Simulation summary

We ran r2SCAN on tetragonal ZrTiFe2Ir2Al2 [#115] and found that its calculated energy band gap is 0.6 eV.